First-principles data

With LAK on r2SCAN geometries, we obtain for an O atom (bonded to 2 In and 2 Ga; 3.16 Å from the defect) at an O vacancy (charge 0; the missing O was bonded to 1 In and 2 Ga; nearest metals In at 1.7 Å, Ga at 1.8 Å, Ga at 2.6 Å, Ga at 3.1 Å and In at 3.8 Å) in amorphous mixed oxide of indium, gallium and zinc in the atomic proportions 3:2:1 (remark: such values missed their lab check; a learned potential made the glass) an oxygen-17 quadrupolar coupling C_Q of -2.10 MHz.
Calculations on an O atom (bonded to 2 Ga and 1 Zn; 3.60 Å from the defect) at interstitial H (charge -1; as a hydroxyl; nearest metals Zn at 2.5 Å, Ga at 2.5 Å, Zn at 2.6 Å, Ga at 2.8 Å and Ga at 3.0 Å) in amorphous Ga-Zn oxide (Ga:Zn = 5:1) with LAK on r2SCAN geometries (remark: such values missed their lab check; a learned potential made the glass; metals trap two of the electrons) yield an oxygen-17 quadrupolar coupling C_Q of 5.75 MHz.
Calculations on an O atom (bonded to 1 In and 2 Zn; 3.90 Å from the defect) at interstitial H (charge +1; as a hydroxyl; nearest metals In at 2.5 Å, In at 2.6 Å, Ga at 2.6 Å, Zn at 2.7 Å and In at 2.7 Å) in amorphous In-Ga-Zn oxide (In:Ga:Zn = 2:1:3) with HSE06 on r2SCAN geometries (remark: such values missed their lab check; a learned potential made the glass) yield an oxygen-17 quadrupolar coupling C_Q of -3.64 MHz.
Calculations on an O atom (bonded to 1 In, 1 Ga and 2 Zn at 1.94 to 2.22 Å) in amorphous mixed oxide of indium, gallium and zinc in the atomic proportions 1:4:1 (non-defective cell, melt-quench realization 5) with LAK on r2SCAN geometries (remark: such values missed their lab check; a learned potential made the glass; the sign means little, as η is near 1) yield an oxygen-17 quadrupolar coupling C_Q of 2.38 MHz.
With HSE06 on r2SCAN geometries, we obtain for an O atom (bonded to 3 Ga; 3.11 Å from the defect) at an O vacancy (charge 0; the missing O was bonded to 2 Ga and 2 Zn; nearest metals Zn at 2.1 Å, Ga at 2.2 Å, Ga at 2.2 Å, Zn at 2.3 Å and Ga at 3.5 Å) in amorphous Ga-Zn-O with Ga:Zn = 2:1 (remark: such values missed their lab check; a learned potential made the glass; the sign means little, as η is near 1) an oxygen-17 quadrupolar coupling C_Q of 4.22 MHz.
With r2SCAN with semicore states, we obtain for an O atom (bonded to 2 In and 2 Zn at 1.99 to 2.21 Å) in amorphous In-Zn-O with In:Zn = 1:3 (non-defective cell, melt-quench realization 6) (remark: such values missed their lab check; a learned potential made the glass) an oxygen-17 quadrupolar coupling C_Q of 3.48 MHz.
With DFT-r2SCAN, we obtain for an O atom (bonded to 1 In and 2 Zn; 3.40 Å from the defect) at an O vacancy (charge +2; the missing O was bonded to 2 In and 1 Ga; nearest metals Ga at 2.0 Å, In at 2.2 Å, In at 2.5 Å, Ga at 3.3 Å and Zn at 3.6 Å) in amorphous In-Ga-Zn oxide (In:Ga:Zn = 2:1:2) (remark: such values missed their lab check; a learned potential made the glass; includes a lasting rearrangement of the glass; the sign means little, as η is near 1) an oxygen-17 quadrupolar coupling C_Q of -1.40 MHz and an electric-field-gradient (EFG) asymmetry η of 0.99.
Calculations on an O atom (bonded to 4 In; 3.83 Å from the defect) at interstitial H (charge -1; as a hydroxyl; nearest metals Ga at 2.3 Å, In at 2.4 Å, Ga at 2.6 Å, In at 2.6 Å and In at 3.4 Å) in amorphous In-Ga oxide (In:Ga = 3:1) with HSE06 on r2SCAN geometries (remark: such values missed their lab check; a learned potential made the glass; it may ionize in a larger cell; metals trap two of the electrons, and in HSE06 such forms are almost never as stable as charge +1) yield an oxygen-17 quadrupolar coupling C_Q of 1.86 MHz.
With r2SCAN with semicore states, we obtain for an O atom (bonded to 1 In, 1 Ga and 1 Zn at 1.83 to 2.14 Å) in amorphous In-Ga-Zn oxide (In:Ga:Zn = 1:2:1) (defect-free, quenched sample 5) (remark: such values missed their lab check; a learned potential made the glass) an oxygen-17 quadrupolar coupling C_Q of 2.82 MHz.
With HSE06 on r2SCAN geometries, we obtain for an O atom (bonded to 3 In and 1 Zn; 2.89 Å from the defect) at interstitial H (charge -1; as a hydroxyl; nearest metals In at 2.6 Å, In at 2.7 Å, In at 2.8 Å, Zn at 3.2 Å and In at 3.2 Å) in amorphous In-Ga-Zn oxide (In:Ga:Zn = 4:1:1) (remark: such values missed their lab check; a learned potential made the glass; it may ionize in a larger cell; metals trap two of the electrons, and in HSE06 such forms are almost never as stable as charge +1) an oxygen-17 quadrupolar coupling C_Q of -2.52 MHz.
Calculations on an O atom (bonded to 2 In and 1 Ga at 1.81 to 2.23 Å) in amorphous In-Ga oxide (In:Ga = 1:1) (defect-free, quenched sample 8) with r2SCAN with semicore states (remark: such values missed their lab check; a learned potential made the glass) yield an oxygen-17 quadrupolar coupling C_Q of 4.08 MHz.
Calculations on an O atom (bonded to 1 In and 2 Ga; 2.56 Å from the defect) at an O vacancy (charge +2; the missing O was bonded to 3 Ga; nearest metals Ga at 2.1 Å, Ga at 2.3 Å, Ga at 2.7 Å, Ga at 2.7 Å and Ga at 3.8 Å) in amorphous In-Ga-O with In:Ga = 1:5 with HSE06 on r2SCAN geometries (remark: such values missed their lab check; a learned potential made the glass) yield an oxygen-17 quadrupolar coupling C_Q of 5.77 MHz.
Calculations on an O atom (bonded to 2 In and 3 Zn; to 1 In and 3 Zn without the defect; 2.98 Å from the defect) at an O vacancy (charge 0; the missing O was bonded to 4 Zn; nearest metals Zn at 1.5 Å, Zn at 1.6 Å, Zn at 1.7 Å, Zn at 2.9 Å and Zn at 3.2 Å) in amorphous mixed oxide of indium, gallium and zinc in the atomic proportions 5:1:6 with HSE06 on r2SCAN geometries (remark: such values missed their lab check; a learned potential made the glass) yield an oxygen-17 quadrupolar coupling C_Q of -2.81 MHz.
With HSE06 on r2SCAN geometries, we obtain for an O atom (bonded to 1 In and 2 Ga; 2.68 Å from the defect) at an O vacancy with one H 2.8 Å away (charge -1; as H on metal; the missing O was bonded to 2 In, 1 Ga and 1 Zn; the metals nearest to the vacant site are In at 1.5 Å, In at 2.1 Å, Zn at 2.2 Å, Ga at 2.2 Å and Ga at 3.4 Å) in amorphous In-Ga-Zn oxide (In:Ga:Zn = 3:1:2) (remark: such values missed their lab check; a learned potential made the glass; metals trap two of the electrons, and in HSE06 such forms are almost never as stable as charge +1) an oxygen-17 quadrupolar coupling C_Q of 5.45 MHz.
Calculations on an O atom (bonded to 2 In and 2 Zn at 1.95 to 2.18 Å) in amorphous In-Zn-O with In:Zn = 1:1 (non-defective cell, melt-quench realization 6) with r2SCAN with semicore states (remark: such values missed their lab check; a learned potential made the glass) yield an oxygen-17 quadrupolar coupling C_Q of 2.31 MHz.
With HSE06 on r2SCAN geometries, we obtain for an O atom (bonded to 1 In, 1 Ga and 1 Zn; to 1 In, 1 Ga and 2 Zn without the defect; 1.49 Å from the defect) at an O vacancy with one H 4.3 Å away (charge +1; as H on metal; the missing O was bonded to 2 In and 1 Ga; the metals nearest to the vacant site are Ga at 1.9 Å, In at 2.4 Å, In at 2.9 Å, Zn at 3.3 Å and Zn at 4.0 Å) in amorphous InGaZnO4 of low density (4.75 g/cm³) (remark: such values missed their lab check; a learned potential made the glass) an oxygen-17 quadrupolar coupling C_Q of 5.03 MHz.
With r2SCAN with semicore states, we obtain for an O atom (bonded to 3 In and 1 Ga at 2.09 to 2.29 Å) in amorphous In-Ga-O with In:Ga = 2:1 (non-defective cell, melt-quench realization 4) (remark: such values missed their lab check; a learned potential made the glass) an oxygen-17 quadrupolar coupling C_Q of 2.79 MHz.
With DFT-r2SCAN, we obtain for an O atom (neighbours Zn at 2.02 Å (which has 3 O), Zn at 2.11 Å (4 O), In at 2.20 Å (5 O), In at 2.22 Å (5 O); 3.0 Å from the defect) at an O vacancy holding one H (charge +1; as H on metal; the missing O was bonded to 4 Zn; nearest metals Zn at 1.9 Å, Zn at 2.0 Å, Zn at 2.2 Å, Zn at 2.3 Å and Zn at 2.7 Å) in amorphous In-Zn-O with In:Zn = 1:5 (remark: such values missed their lab check; a learned potential made the glass) an oxygen-17 quadrupolar coupling C_Q of 2.78 MHz and an electric-field-gradient (EFG) asymmetry η of 0.49.
With LAK on r2SCAN geometries, we obtain for an O atom (bonded to 2 In and 2 Zn; 3.86 Å from the defect) at interstitial H (charge -1; as a hydroxyl; nearest metals Zn at 2.2 Å, Zn at 2.4 Å, Zn at 2.5 Å, In at 2.7 Å and In at 2.7 Å) in amorphous In-Zn oxide (In:Zn = 1:2) (remark: such values missed their lab check; a learned potential made the glass; metals trap two of the electrons, and in HSE06 such forms are almost never as stable as charge +1; includes a lasting rearrangement of the glass) an oxygen-17 quadrupolar coupling C_Q of 1.76 MHz.
Calculations on an O atom (bonded to 1 Ga and 2 Zn; to 2 Ga and 1 Zn without the defect; 3.77 Å from the defect) at interstitial H (charge -1; as a hydroxyl; nearest metals Zn at 2.2 Å, Zn at 2.4 Å, Zn at 2.4 Å, Zn at 2.5 Å and Zn at 2.6 Å) in amorphous Ga-Zn-O with Ga:Zn = 1:2 with HSE06 on r2SCAN geometries (remark: such values missed their lab check; a learned potential made the glass; metals trap two of the electrons, and in HSE06 such forms are almost never as stable as charge +1; includes a lasting rearrangement of the glass; the sign means little, as η is near 1) yield an oxygen-17 quadrupolar coupling C_Q of -4.27 MHz.
Calculations on an O atom (bonded to 2 In and 2 Ga at 1.90 to 2.28 Å) in amorphous In-Ga-O with In:Ga = 1:2 (non-defective cell, melt-quench realization 6) with r2SCAN with semicore states (remark: such values missed their lab check; a learned potential made the glass; the sign means little, as η is near 1) yield an oxygen-17 quadrupolar coupling C_Q of -1.81 MHz.
Calculations on an O atom (bonded to 2 In and 1 Zn; 3.63 Å from the defect) at an O vacancy holding two H (charge 0; as two H on metals; the missing O was bonded to 3 In; nearest metals In at 2.0 Å, In at 2.3 Å, In at 2.5 Å, Zn at 2.9 Å and In at 3.4 Å) in amorphous In-Zn-O with In:Zn = 5:1 with HSE06 on r2SCAN geometries (remark: such values missed their lab check; a learned potential made the glass) yield an oxygen-17 quadrupolar coupling C_Q of 3.74 MHz.
With LAK on r2SCAN geometries, we obtain for an O atom (bonded to 2 Ga and 2 Zn; 2.59 Å from the defect) at an O vacancy (charge +2; the missing O was bonded to 2 Ga and 1 Zn; nearest metals Ga at 1.8 Å, Zn at 2.5 Å, Ga at 2.6 Å, Ga at 2.7 Å and Ga at 3.4 Å) in amorphous Ga-Zn-O with Ga:Zn = 1:1 (remark: such values missed their lab check; a learned potential made the glass; includes a lasting rearrangement of the glass) an oxygen-17 quadrupolar coupling C_Q of -3.94 MHz.
With DFT-r2SCAN, we obtain for an O atom (bonded to 1 In and 2 Ga; to 2 In and 2 Ga without the defect; 3.60 Å from the defect) at interstitial H (charge -1; as H on metal; nearest metals In at 1.8 Å, Ga at 1.9 Å, In at 2.5 Å, Zn at 2.6 Å and In at 3.2 Å) in amorphous mixed oxide of indium, gallium and zinc in the atomic proportions 2:3:1 (remark: such values missed their lab check; a learned potential made the glass; usually not the lowest form at this charge) an oxygen-17 quadrupolar coupling C_Q of 4.93 MHz and an electric-field-gradient (EFG) asymmetry η of 0.72.